Calculated properties

## interstitial O in a stack of orthorhombic Hf0.5Zr0.5O2 between TiN(111) electrodes with 5.6 more O per nm², 5.5 Å from the electrode's outer plane at interface 1, in the orthorhombic Hf0.5Zr0.5O2, 6.3×10¹³ per cm²
DFT-r2SCAN results
remark: one site in one model; only one void was searched; not checked against measurements
formation energy with the electron reservoir at the electrode Fermi level and O2 molecules as the atomic reservoir: -4.19 eV

## an O vacancy in a stack of amorphous HfO2 between TaN(001) electrodes, 7.7 Å from the electrode's outer plane at interface 1, in the amorphous HfO2, at a site bonded to 4 Hf, 8.0×10¹³ per cm²
DFT-r2SCAN results
remark: one site in one model; only metastable here; not checked against measurements
formation energy with the electron reservoir at the electrode Fermi level and O2 molecules as the atomic reservoir: 6.57 eV
gettering energy of this site's O into interior interstitial sites of the electrode (negative = favorable): 5.54 eV
O scavenging energy with this site's O substituting at an already empty N site in the electrode (negative = energy gain): 4.65 eV
energy to move O from this site to the nearer interface (negative if favorable): 1.27 eV

## Nb on Hf's site in a stack of monoclinic HfO2(010) between TiN(001) electrodes with 3.7 more O per nm², 2.9 Å from the electrode's outer plane at interface 1, at a site bonded to 6 O, 9.4×10¹³ per cm²
DFT-HSE06 results
remark: one site in one model; a hybrid's energy for a metal is a doubtful reference; not checked against measurements
formation energy at the electrode's Fermi level (against bcc Nb and hcp Hf): 2.87 eV

## an O vacancy in a stack of monoclinic ZrO2(010) between TiN(001) electrodes, 2.0 Å from the electrode's outer plane at interface 1, at a site bonded to 1 Ti + 2 Zr, 9.2×10¹³ per cm²
LAK results
remark: one site in one model; not checked against measurements
formation energy with the electron reservoir at the electrode Fermi level and O2 molecules as the atomic reservoir: 5.99 eV
O scavenging energy with this site's O substituting at an already empty N site in the electrode (negative = energy gain): 1.52 eV
energy to move O from this site to the nearer interface (negative if favorable): 0.42 eV

## La at Hf's lattice site in an m-HfO2(010) stack between Pt(111) electrodes, N = 9.4×10¹³ cm⁻², m-HfO2 site coordinated to 7 O, 10.5 Å from the electrode's outermost plane at interface 2
LAK results
remark: one site in one model; run without spin; not checked against measurements
energy of formation with respect to double hexagonal close-packed lanthanum and hexagonal close-packed hafnium, with the Fermi level set by the electrode: 2.69 eV

## interstitial H in a stack of monoclinic HfO2(010) between W(110) electrodes, 3.8 Å inside the electrode from interface 1, 9.4×10¹³ per cm²
DFT-PBEsol results
remark: one site in one model; not checked against measurements
formation energy with the electron reservoir at the electrode Fermi level and H2 molecules as the atomic reservoir: 0.57 eV

## B interstitial in a stack of monoclinic HfO2(001) between two Ti3AlC(001) electrodes, defect density = 7.5×10¹³ cm⁻², located in the electrode's outer plane at interface 1
DFT-r2SCAN results
remark: one site in one model; not checked against measurements
formation energy at the electrode's Fermi level (against α-rhombohedral B): -0.97 eV

## Si on Mo's site in a stack of monoclinic HfO2(010) between Mo(110) electrodes with 5.6 more O per nm², interface 1, electrode-side interfacial plane, coordination 9 Mo + 2 O, 9.4×10^13 cm^-2
DFT-r2SCAN results
remark: one site in one model; includes another atom's leaving its site; includes a wider rearrangement of the stack; not checked against measurements
formation energy at the electrode's Fermi level (against Si and bcc Mo): -0.74 eV

## O_i in an Mo(110)/a-Al2O3/Mo(110) stack, distance to the outermost electrode plane 1.3 Å, interface 2, sheet density 8.9×10¹³ cm⁻²
DFT-r2SCAN results
remark: one site in one model; not checked against measurements
formation energy with the electron reservoir at the electrode Fermi level and O2 molecules as the atomic reservoir: -3.89 eV